Simulation summary

Q: What does r2SCAN give for MoP4 (space group C2/c)?
A: The energy liberated on incorporation of O2 is 5.97 eV per molecule and the relative mass taken up as O2 in the first step is 65.5 %.

Q: What does r2SCAN give for CuAu3S2 (space group C2/c, monoclinic) (remark: the crystal is unstable)?
A: The energy liberated on incorporation of O2 is 3.45 eV per molecule.

Task: estimate the r2SCAN result for Pa2VN3 (space group Immm, orthorhombic) (species: O2).
Answer: energy liberated on incorporation of O2 10.98 eV per molecule and relative mass taken up as O2 in the first step 2.9 %

Q: What does r2SCAN give for Cu2ZnSnS4 (space group I-4) (remark: the crystal is unstable)?
A: The energy liberated on incorporation of O2 is 5.23 eV per molecule.

Task: estimate the r2SCAN result for BaBiBS4 (space group C2/m).
Answer: energy liberated on incorporation of O2 6.51 eV per molecule and relative mass taken up as O2 in the first step 4.3 %

Q: What does r2SCAN+rVV10 give for Tl2SnS3 (space group C2/m) (remark: the crystal is unstable)?
A: The energy liberated on incorporation of O2 is 4.23 eV per molecule.

Task: estimate the r2SCAN+rVV10 result for ordered Hg0.5Zn0.5S (space group I-42d, tetragonal) (remark: the crystal is unstable).
Answer: energy liberated on incorporation of O2 3.92 eV per molecule

Q: What does r2SCAN+rVV10 give for PbPoS3 (space group Pnma, orthorhombic)?
A: The energy liberated on incorporation of O2 is 4.09 eV per molecule and the relative mass taken up as O2 in the first step is 12.5 %.

Q: What does r2SCAN give for CuSi2P3 (space group Cc)?
A: The energy liberated on incorporation of O2 is 8.56 eV per molecule and the relative mass taken up as O2 in the first step is 30.1 %.

Task: estimate the r2SCAN+rVV10 result for Cs2PdSe4 (space group C2/m, monoclinic).
Answer: energy liberated on incorporation of O2 3.29 eV per molecule and relative mass taken up as O2 in the first step 3.1 %

Q: What does r2SCAN+rVV10 give for PbCdSe2 (space group P3m1, trigonal) (remark: the crystal is unstable)?
A: The energy liberated on incorporation of O2 is 3.11 eV per molecule.

Q: What does r2SCAN+rVV10 give for BaIn2As2 (space group P2/m, monoclinic)?
A: The energy liberated on incorporation of O2 is 6.33 eV per molecule and the relative mass taken up as O2 in the first step is 1.4 %.

Q: What does r2SCAN+rVV10 give for Rb8As2Te9 (space group P-1) (remark: the crystal is unstable)?
A: The energy liberated on incorporation of O2 is 5.19 eV per molecule.

Task: estimate the r2SCAN+rVV10 result for RbInS2 (space group I4/mcm, tetragonal) (remark: the crystal is unstable).
Answer: energy liberated on incorporation of O2 4.78 eV per molecule

Q: What does r2SCAN+rVV10 give for TlBiGeS4 (space group P2_1/c, monoclinic)?
A: The energy liberated on incorporation of O2 is 4.36 eV per molecule and the relative mass taken up as O2 in the first step is 5.2 %.

Q: What does r2SCAN give for CsCu3Se2 (space group R-3m) (remark: the crystal is unstable)?
A: The energy liberated on incorporation of O2 is 3.32 eV per molecule.

Task: estimate the r2SCAN+rVV10 result for KInSn2S6 (space group C2/m) (remark: the crystal is unstable).
Answer: energy liberated on incorporation of O2 4.65 eV per molecule

Q: What does r2SCAN+rVV10 give for RbInSe2 (space group I4/mcm, tetragonal)?
A: The energy liberated on incorporation of O2 is 3.68 eV per molecule and the relative mass taken up as O2 in the first step is 6.7 %.